DFT results

r2SCAN+rVV10 gives the reaction B2H6(g) → BH3* + BH3(g) (dissociative adsorption) at two bonded surface atoms (bare Si and bare Si) on otherwise H-covered Si(110) (1.25 nm² cell) (remark: the saddle covers only part of the step) a zero-point correction to the activation barrier (from the adsorbed state) of -0.06 eV and a zero-point correction to the transition-state energy (relative to the separated reactants) of -0.03 eV.

r2SCAN+rVV10 gives the reaction N-H* + Sn(NMe2)4 → N-Sn(NMe2)3* + HNMe2 (first ligand exchange) on (101) surface of α-cristobalite SiO2 with a surface NH2 density of 4.9 nm⁻² (cell cross-section 1.63 nm² parallel to the surface) (remark: the surface is metastable, as it has a lower form) a zero-point correction to the activation barrier (from the adsorbed state) of -0.10 eV, a zero-point correction to the transition-state energy (relative to the separated reactants) of -0.07 eV, a zero-point correction to the adsorption energy before reaction of 0.03 eV and a zero-point correction to the reaction energy (from the separated reactants to the separated products) of 0.00 eV.

r2SCAN+rVV10 predicts that the reaction SiH3CH3(g) → SiH2CH3* + H* (dissociative adsorption) at the two atoms of one dimer (bare Ge and bare Ge) on clean germanium (001) 2×1 surface under an equibiaxial in-plane strain of −3.0% (cell cross-section 2.41 nm² parallel to the surface) has a zero-point correction to the activation barrier (from the adsorbed state) of -0.04 eV, a zero-point correction to the transition-state energy (relative to the separated reactants) of -0.03 eV, a zero-point correction to the adsorption energy before reaction of 0.02 eV and a zero-point correction to the reaction energy (from the separated reactants to the product) of 0.03 eV.

r2SCAN+rVV10 predicts that the etch step (*C)3SiH + NF2(g) → (*C)3Si• + NHF2(g) (NF2• taking H) on 4H-SiC(0001), with one H on each top Si atom (0.98 nm² cell) (remark: on the hexagonally stacked one of this polytype's two terraces) has a zero-point correction to the activation barrier (from the adsorbed state) of -0.05 eV, a zero-point correction to the transition-state energy (relative to the separated reactants) of -0.04 eV, a zero-point correction to the adsorption energy before reaction of 0.01 eV and a zero-point correction to the reaction energy (from the separated reactants to the separated products) of 0.12 eV.

r2SCAN+rVV10 gives the reaction Ge (second layer) + Si (top layer) → Ge (top layer) + Si (second layer) (direct exchange between the top two layers; the two bonded atoms swap places directly, with no adatom or vacancy to help) on chlorine-covered silicon (001)-2×1 surface with its in-plane lattice parameter changed by +1.5% (cell cross-section 2.44 nm² parallel to the surface) a zero-point correction to the activation barrier of -0.05 eV and a zero-point correction to the reaction energy of 0.00 eV.